W3BC (Cmcm) / r2SCAN meta-GGA / volume 11.6 Å³/atom
AlSF (P-6m2) / r2SCAN meta-GGA / volume 16.8 Å³/atom